We ran DFT (LDA) on the (1 0 0) V₂In surface (I4/mmm) (d_slab = 4.7 Å) and found that its mean density of states in a window of roughly ±0.2 eV centred on EF is 0.946 states/eV per atom.
We ran HSE12 on the (100) surface of CaAuIn (Pnma) (7.3 Å film) and found that its mean density of states in a window of roughly ±0.2 eV centred on EF is 0.438 states/eV per atom.
When the (1 1 0) WCr surface (Pm3̄m) (d_slab = 4.2 Å) is calculated with DFT-r2SCAN, the mean density of states in a window of roughly ±0.2 eV centred on EF is 1.200 states/eV per atom.
When Ta3Mo2Fe (P4/mmm) is calculated with TM, the mean density of states in a window of roughly ±0.2 eV centred on EF is 0.668 states/eV per atom, the spin polarization near the Fermi level is 17.30 % and the maximum atom-resolved spin moment is 1.102 μB.
When a nanosheet of TaSnPtS₆ (Cm) (1-layer) is calculated with HSEsol, the mean density of states in a window of roughly ±0.2 eV centred on EF is 0.280 states/eV per atom.
We ran WC on the (1 0 0) HfRuSi surface (Pnma) (d_slab = 15.9 Å) and found that its mean density of states in a window of roughly ±0.2 eV centred on EF is 0.609 states/eV per atom.
When the (1 0 0) SrMgIn₃ surface (I4̄m2) (d_slab = 4.7 Å) is calculated with DFT-PBEsol (remark: doubtful), the mean density of states in a window of roughly ±0.2 eV centred on EF is 0.415 states/eV per atom.
When Ta₂RuPt (C2/m) is calculated with DFT-r2SCAN, the mean density of states in a window of roughly ±0.2 eV centred on EF is 0.718 states/eV per atom.
We ran DFT-PBEsol on the (1 0 0) Sc₂S surface (P4/nmm) (d_slab = 10.8 Å) and found that its mean density of states in a window of roughly ±0.2 eV centred on EF is 0.855 states/eV per atom.
We ran DFT-HSE06 on a (001)-cut slab of YPt₄Ge (~14 Å thick, indexed on the ordered crystal's axes, outermost Y replaced by Sc) and found that its mean density of states in a window of roughly ±0.2 eV centred on EF is 0.305 states/eV per atom.
When a (100) film of NbIr2Cu (about 8 Å thick ({110} on the underlying tetragonal axes), with Ag for the outermost Cu) is calculated with rev-vdW-DF2, the mean density of states in a window of roughly ±0.2 eV centred on EF is 0.831 states/eV per atom.
When the (1 0 1) Sr₂PdIn₂Sn₄ surface (I4/mmm) (d_slab = 17.0 Å) is calculated with r2SCAN+D3(BJ)-ATM, the mean density of states in a window of roughly ±0.2 eV centred on EF is 0.442 states/eV per atom.
When the (101̄0) Ti₆CoS₂ surface (P6̄2m) (d_slab = 11.6 Å) is calculated with DFT-PBEsol, the mean density of states in a window of roughly ±0.2 eV centred on EF is 0.890 states/eV per atom, the spin polarization near the Fermi level is 2.56 % and the maximum atom-resolved spin moment is 0.440 μB.
When the (010) surface of LaPdCuSn2 (P21/m) (11.1 Å film) is calculated with DFT-HSE06, the mean density of states in a window of roughly ±0.2 eV centred on EF is 0.415 states/eV per atom.
When a (110)-cut slab of Ti₂FeIn (~8 Å thick, indexed on the ordered crystal's axes, outermost In replaced by Ga) is calculated with DFT-r2SCAN, the mean density of states in a window of roughly ±0.2 eV centred on EF is 0.929 states/eV per atom.
When a (101̄0)-cut slab of YAgSn (approximately 8 Å thick, with Au on the outermost Ag sites) is calculated with DFT-PBEsol, the mean density of states in a window of roughly ±0.2 eV centred on EF is 0.625 states/eV per atom.
When the (1 0 0) TiAl₃N₄ surface (I4/mmm) (d_slab = 4.1 Å) is calculated with DFT-r2SCAN, the mean density of states in a window of roughly ±0.2 eV centred on EF is 0.597 states/eV per atom.
We ran DFT-r2SCAN on the (112̄0) Y₄C₂Te surface (R3̄m) (d_slab = 9.2 Å) and found that its mean density of states in a window of roughly ±0.2 eV centred on EF is 0.399 states/eV per atom.
We ran r2SCAN+D4 on the (112̄0) In₃AlP₄ surface (R3̄m) (d_slab = 5.7 Å) and found that its mean density of states in a window of roughly ±0.2 eV centred on EF is 0.487 states/eV per atom.
When a (101) film of Mg3AuAg2 (about 9 Å thick ({310} on the underlying cubic axes), with Li for the outermost Ag) is calculated with DFT-HSE06, the mean density of states in a window of roughly ±0.2 eV centred on EF is 0.357 states/eV per atom.
When the (110) surface of Pt4PdZn5 (P4/mmm) (6.0 Å film) is calculated with DFT (LDA) (remark: doubtful), the mean density of states in a window of roughly ±0.2 eV centred on EF is 0.302 states/eV per atom.
We ran DFT-HSE06 on ScAgAs2 (P4/nmm) and found that its mean density of states in a window of roughly ±0.2 eV centred on EF is 0.226 states/eV per atom.
We ran DFT-PBEsol on the (112̄0) Nb₂Ru surface (P3̄m1) (d_slab = 4.5 Å) and found that its mean density of states in a window of roughly ±0.2 eV centred on EF is 1.120 states/eV per atom.
We ran DFT-r2SCAN on the (112̄0) Zr₄SiC₂P surface (P6̄m2) (d_slab = 5.0 Å) and found that its mean density of states in a window of roughly ±0.2 eV centred on EF is 0.409 states/eV per atom.
We ran r2SCAN+SOC on the (1 1 0) Mg₃IrAu₂ surface (P4/mmm) (d_slab = 4.4 Å) and found that its mean density of states in a window of roughly ±0.2 eV centred on EF is 0.533 states/eV per atom.
When the (010) surface of Fe2CoNi3 (Cmmm) (10.4 Å film) is calculated with r2SCAN+rVV10, the mean density of states in a window of roughly ±0.2 eV centred on EF is 0.735 states/eV per atom and the maximum atom-resolved spin moment is 3.212 μB.
When Mg₂LaZn₄ (I4/mmm) is calculated with HISS+SOC (remark: doubtful), the mean density of states in a window of roughly ±0.2 eV centred on EF is 0.302 states/eV per atom.
When the (001) surface of Fe (Fm-3m) (6.8 Å film) is calculated with vdW-DF-C09, the mean density of states in a window of roughly ±0.2 eV centred on EF is 1.012 states/eV per atom and the spin polarization near the Fermi level is -30.55 %.
We ran DFT-PBEsol on the (11-20) surface of RuNiCu2 (R3m) (7.7 Å film) and found that its mean density of states in a window of roughly ±0.2 eV centred on EF is 1.171 states/eV per atom.
When a (001) film of Sc5Bi4Se (about 15 Å thick (on the ordered crystal's own axes), with Sb for the outermost Bi) is calculated with DFT (LDA), the mean density of states in a window of roughly ±0.2 eV centred on EF is 0.280 states/eV per atom.
We ran DFT (LDA) on vanadium oxydibromide (Immm) and found that its mean density of states in a window of roughly ±0.2 eV centred on EF is 0.518 states/eV per atom, its average vF is 1.359 10⁵ m/s, its spin polarization near the Fermi level is 99.84 % and its maximum atom-resolved spin moment is 1.197 μB.
When the (100) surface of VRh2Pt (Ama2) (6.5 Å film) is calculated with r2SCAN+SOC, the mean density of states in a window of roughly ±0.2 eV centred on EF is 1.242 states/eV per atom.